Simulation summary

formula; space group; method; result
trigonal Ca₃Pd₉B₂As; P-3m1, trigonal; r²SCAN; "magnitude of the As quadrupole coupling constant 32.2 MHz; highest As NQR frequency 16.1 MHz"
SrCuAgGe2; I-4m2; r²SCAN; "magnitude of the Ge quadrupole coupling constant 23.0 MHz; highest Ge NQR frequency 3.82 MHz"
orthorhombic MgPdZnIn; Pmmm, orthorhombic; r²SCAN; "magnitude of the Pd quadrupole coupling constant 31.7 MHz; highest Pd NQR frequency 9.48 MHz; main component V_zz of the EFG tensor at Zn 1.11 ×10²¹ V/m²; η of the EFG at Zn 0.73; magnitude of the Zn quadrupole coupling constant 3.27 MHz; highest Zn NQR frequency 0.906 MHz"
Sc5Pd2Bi; I4/mcm; r²SCAN; "magnitude of the Bi quadrupole coupling constant 46.0 MHz; highest Bi NQR frequency 7.67 MHz"
NaMgMoF6; P-31c; r2SCAN+U; "magnitude of the Mg quadrupole coupling constant 3.40 MHz; highest Mg NQR frequency 1.02 MHz; main component V_zz of the EFG tensor at Mo 3.17 ×10²¹ V/m²; η of the EFG at Mo 0.00; magnitude of the Mo quadrupole coupling constant 1.68 MHz; highest Mo NQR frequency 0.505 MHz"
tetragonal CaTaRh₂; P4/mmm, tetragonal; r²SCAN; "magnitude of the Ta quadrupole coupling constant 241 MHz; highest Ta NQR frequency 51.6 MHz; main component V_zz of the EFG tensor at Rh -5.44 ×10²¹ V/m²; η of the EFG at Rh 0.00"
monoclinic Na₃Li₂ReO₆; C2/m, monoclinic; r²SCAN; "magnitude of the Re quadrupole coupling constant 218 MHz; highest Re NQR frequency 60.5 MHz"
hexagonal Zr₂Zn₃Al; P6₃/mmc, hexagonal; r²SCAN; "magnitude of the Zn quadrupole coupling constant 13.2 MHz; highest Zn NQR frequency 3.90 MHz; main component V_zz of the EFG tensor at Al 1.45 ×10²¹ V/m²; η of the EFG at Al 0.03; magnitude of the Al quadrupole coupling constant 5.14 MHz; highest Al NQR frequency 1.54 MHz"